{"formula": "InGaZnO4", "sg": "P2/m, monoclinic", "case": "defect pair of Li on the Zn site and F on the O site, Ga and Zn ordered in rows, charge +1, spin 1/2, on the O site with 3 In and 1 Zn at a mean 2.12 Å, about Cs symmetry, nucleus: Li with 4 O at 1.90 to 2.13 Å and 1 F at 2.08 Å, part of the defect, 2.13 Å from the atom with the most spin", "xc": "HSE", "principal ⁷Li hyperfine value (smallest in size) [MHz]": 2.51, "principal ⁷Li hyperfine value (middle in size) [MHz]": -3.72, "principal ⁷Li hyperfine value (largest in size) [MHz]": -4.28}